Calculated properties

gas-phase reaction Ru(cymene) + Si(OH)3(Si(OH)3) → Ru(Si(OH)3)2(cymene), second reactant: a molecular model of an oxygen vacancy, which is an Si-Si bond; surface modeled: silica; cymene: p-cymene | ωB97X-D3(BJ) | length of the reacting Si–Si bond in the second reactant 2.32 Å | Si–Si Mayer BO (reacting bond of reactant 2) 0.88 | Hirshfeld atomic charge of Si at the reaction center in reactant 2 0.42 e
OH-bearing amorphous HfO2 with 6.7 OH per nm², recoil ejection of OH from the surface, whole OH group kicked along the outward surface normal, 2 O–Hf bonds to the surface, group's O atom 1.41 Å below the topmost atom, 1.19 nm² cell, 0 K | r2SCAN molecular dynamics (remark: not checked against measurements; a learned potential made the glass) | estimated outward translational kinetic energy of emitted OH far from the surface, given a recoil of 8.147 eV 0.49 eV | estimated outward translational kinetic energy of emitted OH far from the surface, given a recoil of 9.287 eV 1.70 eV
the reaction CH3CH(CH3)OH* → CH3CH(CH3)O* + H* on Rh(111) precovered with 9.9 F per nm², 1.01 nm² cell | r2SCAN+rVV10//rev-vdW-DF2 (remark: the same calculation in rev-vdW-DF2 missed its lab check on clean surfaces' barriers; any barrier to entering the layer is left out; the slab's lower magnetic state isn't used) | apparent activation energy relative to the gas-phase reactant 0.02 eV
ordered Hf0.5Zr0.5O2 (space group Pc), Ti-on-Hf substitution complexed with a La-on-Zr substitution (TiHf–LaZr), polar orthorhombic phase, Hf and Zr in alternate (001) planes, charge 0, spin 1/2, about C1 symmetry, nucleus: O with 1 Ti at 1.92 Å, 1 O at 2.13 Å, 1 Zr at 2.13 Å and 1 La at 2.39 Å, 2.13 Å from the atom with the most spin | HSE (remark: a lower, rearranged state exists) | ¹⁷O HFC principal value Aii (lowest in magnitude) 9.20 MHz | intermediate-magnitude principal value of the ¹⁷O hyperfine tensor 9.73 MHz | ¹⁷O A-tensor eigenvalue of largest magnitude -189 MHz | A_iso^core(¹⁷O) 57.5 MHz
Si at the bcc W Σ13 (510)[001] symmetric tilt boundary, replacing the most tightly squeezed tungsten atom, one solute atom for every 0.77 nm² | r²SCAN (remark: this method missed its lab check) | ΔE_seg (bulk W substitutional reference, negative = exothermic segregation) -0.83 eV
c-In2O3, interstitial H complexed with a N-on-O substitution (H_i–N_O), net magnetization 0 μB (q = +2), 1 μB (q = +1), metastable geometry for q = +2 | HSE (remark: one charge is never the lowest (negative U)) | (1+/2+) thermodynamic transition level above the valence band edge 1.17 eV | (1+/2+) thermodynamic transition level below the conduction band edge 1.43 eV
oxygen interstitial near the interface between monoclinic HfO2(001) and amorphous SiO2, on the a-SiO2 side, 0.1 Å from interface 2, bonds to Si: 2 at charge 0, 2 at charge -2 | TASK (remark: one site in one model; shallow levels aren't counted; includes a wider rearrangement of the stack; the defect moves or rebonds away from this site; its depth differs with its charge) | q_stable at EF = E_VBM of monoclinic HfO2 0.00 e | charge state of lowest formation energy, Fermi level at the CBM of monoclinic HfO2 -2 e
hydroxylated hexagonal La2O3(0001) surface at a coverage of 10.0 OH nm⁻², surface O atom (bonded to 3 La, and to B of the adsorbate; 0.8 Å below the adsorbate-free surface's top heavy atom) beside reacted B2H6 (rearranged), coverage = 0.83/nm2 | HSE06 ΔSCF on r2SCAN+rVV10 geometries (remark: its lab check passed, but had no case like this; one of several forms of this termination; the surface is metastable, as it has a lower form; other products may be lower; a little less sure, as it converged slowly) | O 1s binding energy (referenced to the vacuum level of the adsorbate-free surface, calibrated to one measured line) 533.78 eV
Br-passivated 2×1 Si(100) surface with each dimer atom capped by a single Br, one impact of a neutral 5 eV F atom, impinging normally, impact parameters 0.93 Å (Br, 2.1 Å above the top) and 0.70 Å (Si, at the top), slab 0 K, at the peak-force instant for the projectile | r2SCAN molecular dynamics (remark: one trajectory, not a mean) | force acting on the projectile 16.0 eV/Å | projectile–Br nearest-neighbor distance 1.52 Å | depth of the projectile relative to the highest host atom (positive below, negative above) -3.22 Å | kinetic energy E_kin of the bombarding particle 2.34 eV
non-crystalline In-Ga oxide of metal composition In:Ga = 1:5, O atom (neighbours Ga at 1.82 Å (which has 4 O), Ga at 1.87 Å (5 O), Ga at 2.01 Å (5 O)), no defects, quench #2, broadening = 1 eV, energy calibrated to expt. ZnO peak | LAK with a full core hole on r2SCAN geometries (remark: such values missed their lab check; a learned potential made the glass) | rising-edge energy at 0.25 Mb in the O K-edge absorption spectrum 532.76 eV | absorption-weighted mean photon energy ⟨E⟩ at the O K edge from 528 to 548 eV 538.97 eV | 1st peak energy in O K-XANES (of 3 peaks) 534.7 eV | energy position of oxygen K-edge XANES peak 2 of 3 539.5 eV | position of the 3rd of 3 oxygen K-edge X-ray absorption peaks 544.3 eV
stack of HfO2 (monoclinic, (010) orientation) between TiN(001) electrodes with its oxygen content raised by 3.7 atoms/nm², Hf atom (bonded to 5 O at 1.94 to 2.25 Å and 1 H at 2.21 Å; bonded to the added H; 3.0 Å into the monoclinic HfO2(010) from the electrode's outer plane) at H on O's site (2.0 Å into the monoclinic HfO2(010) from the electrode's outer plane) in a stack | r2SCAN ΔSCF (remark: atoms' shifts narrowly missed their lab check; one small model of the interface; a final state screened by an electron from the metal, up to 1 eV under the poorly screened one; the shift's zero is unsure by a few tenths of an eV; the frozen core made Hf's shifts 21% too large in test molecules) | binding-energy shift of the Hf 4f photoelectron line from its mean position in defect-free m-HfO2(010) at 3–5.5 Å from the metal -0.16 eV
gaseous Mg(SiMe3)2, name: bis(trimethylsilyl)magnesium | G0W0@ωB97X-D3(BJ)//ωB97X-D3(BJ) (remark: not checked against measurements) | EB of occupied level 2 (numbered from the HOMO, degenerate levels grouped) 9.1 eV | EB of occupied level 3 (numbered from the HOMO, degenerate levels grouped) 10.5 eV | EB of occupied level 4 (numbered from the HOMO, degenerate levels grouped) 13.4 eV | EB of occupied level 5 (numbered from the HOMO, degenerate levels grouped) 14.1 eV | EB of occupied level 6 (numbered from the HOMO, degenerate levels grouped) 15.1 eV | EB of occupied level 7 (numbered from the HOMO, degenerate levels grouped) 21.7 eV
non-crystalline In-Ga oxide of metal composition In:Ga = 1:1, In atom (bonded to 5 O at 2.05 to 2.37 Å) (the higher in coupling of 2 such), melt-quench model no. 8, without defects | r²SCAN (remark: such values missed their lab check, which had only other elements; a learned potential made the glass) | ¹¹⁵In nuclear quadrupole coupling constant (C_Q) 338 MHz | EFG asymmetry parameter η 0.78
bare tetragonal SrTiO3(001), SrO-ended, ordered monolayer of the carboxylic acid C11H5F17O2 (R-COOH → RCOO* + H*, R = 1H,1H,2H,2H-perfluorodecyl, H* on a surface anion), molecules packed at 3.3 per nm², 1 to a cell | BEEF-vdW on rev-vdW-DF2 geometries (remark: not checked against measurements) | reaction energy per molecule relative to the uncoated surface and gas-phase molecules (negative = favorable) -2.74 eV
Mg-substituted GaAlAs2 (P-4m2, 12.5% of the Al sublattice, dopant concentration 1.4×10²¹ cm⁻³), ordered alloy, neutral dopants in a periodic supercell, undoped r2SCAN lattice parameters, without SOC | TASK on r2SCAN geometries (remark: not checked against measurements) | doped-to-undoped band velocity ratio at the Fermi surface, corrected for supercell band folding 0.92 | unfolded spectral weight at the Fermi wave vector kF 81 % | contribution of magnesium orbitals to the band on the Fermi surface (FS) 1.2 % | Fermi-surface band character from the original atom on the dopant site, before substitution 1.0 %
SnO2(110) (rutile), hydroxylated, with 4.7 terminal OH/nm² and 4.7 bridging OH/nm², O atom (in CHO2; bonded to C; accepting an H bond from O) of the adsorbed product of the step OH* + HCOOH → O2CH* + H2O, coverage = 0.78/nm2 | HSE06 ΔSCF on r2SCAN+rVV10 geometries (remark: not checked against measurements; the product may have lower forms) | O 1s core-level shift (CLS) from the line of O bound to C in gas-phase HCOOH -1.60 eV
sapphire (Al2O3), La-on-Al substitution complexed with a Ga-on-Al substitution (LaAl–GaAl), charge -2, atom: Al with 6 O at 1.86 to 1.96 Å, 2.9 Å from the defect | r2SCAN ΔSCF (remark: such values missed their lab check, which had only other elements) | Al 2p core-level shift relative to the perfect crystal -1.11 eV | initial-state contribution to the Al 2p core-level shift relative to the perfect crystal -1.05 eV | final-state term of the Al 2p CLS (referenced to the defect-free bulk) -0.06 eV
non-crystalline Ga-Zn oxide of metal composition Ga:Zn = 5:1, O atom (bonded to 3 Ga; 3.36 Å from the defect) at an O vacancy holding one H (charge +1; as H on metal; the missing O was bonded to 3 Ga; nearest metals Ga at 1.7 Å, Ga at 1.8 Å, Ga at 2.6 Å, Ga at 3.3 Å and Ga at 3.4 Å) | r²SCAN (remark: such values missed their lab check; a learned potential made the glass; includes a lasting rearrangement of the glass) | nuclear quadrupole coupling constant C_Q of ¹⁷O 6.56 MHz | EFG asymmetry parameter η 0.25
4H-SiC, Pd-on-Si substitution (PdSi), 4H polytype, charge 0, spin 1, on the hexagonal site of Si, about Cs symmetry, nucleus: Si with 4 C at 1.85 to 1.90 Å, 3.11 Å from the atom with the most spin, mean of 2 alike | DD-PBE0 on HSE06 geometries (remark: the ground state is unsure) | Voronoi atomic spin population ρ 0.017 electrons
α-cristobalite SiO2(101) surface with 4.9 single silanol groups per nm², band of the Si-O stretch of OH bonded to Si (mixed with the motion of the slab's own bonds; 5 modes per cell) at the reacting site after the step O-SiMe3* + Al2Me6 → O-Al2Me5* + SiMe4 (earlier: SiMe3(NMe2) binds at O-H and loses NMe2 as HNMe2), 1.6 nm² surface cell | GGA-PBEsol (remark: not checked against measurements; the product may have lower forms) | integrated IR absorption intensity per cell, polarised along the surface normal 140 km/mol
amorphous Ga-Zn oxide (Ga:Zn = 2:1), O atom (bonded to 2 Ga and 1 Zn at 1.85 to 1.99 Å), defect-free, quenched sample 8 | HSE06 on r2SCAN geometries (remark: such values missed their lab check; a learned potential made the glass; the sign means little, as η is near 1) | nuclear quadrupole coupling constant C_Q of ¹⁷O -6.05 MHz
single-layer α-In2Se3-structured AlGaSe3 with atomic planes Se/Al/Se/Ga/Se from the bottom up, relaxed from a polar starting structure with the fourfold-coordinated metal at the bottom and the sixfold-coordinated one on top | PBEsol with spin-orbit coupling (remark: not checked against measurements; another form is lower than the polar one) | calculated bandgap 1.0 eV
solid Cr(thd)2(bipy), molecular crystal, space group Pbcn, 4 formula units per primitive cell | PBE0-D4//rev-vdW-DF2 (remark: the same calculation in rev-vdW-DF2 missed its lab check on differences between like compounds) | vibrationless sublimation energy Δ_subE at 0 K 146.6 kJ mol⁻¹ | ΔH_sub(298 K) estimated as ΔE_static − 2RT 141.6 kJ mol⁻¹ | D4 vdW part of the vibrationless sublimation energy 183.5 kJ mol⁻¹
InGaZnO4 (indium gallium zinc oxide) (space group P2/m), Zn vacancy complexed with a Sn-on-Ga substitution (VZn–SnGa), no cation disorder, net spin moment per supercell 1 μB in charge state +2 and 0 μB in charge state +1 | HSE06 + one-dimensional multiphonon theory (remark: one charge is never the lowest (negative U); the carrier changes its orbital on the way; other routes probably dominate; such values missed their lab check badly, and real capture can be far faster) | direct non-radiative multiphonon capture cross-section for electrons at 300 K, defect initially in charge state +2 5.4e-15 cm² | direct non-radiative multiphonon capture cross-section for electrons at 150 K, defect initially in charge state +2 7.5e-15 cm² | direct non-radiative multiphonon capture cross-section for electrons at 450 K, defect initially in charge state +2 4.3e-15 cm² | direct multiphonon electron capture coefficient at 300 K for the defect in charge state +2 1.3e-07 cm³/s | apparent activation energy for thermally activated electron capture, from σn(T) near 300 K, capture at charge +2 -0.01 eV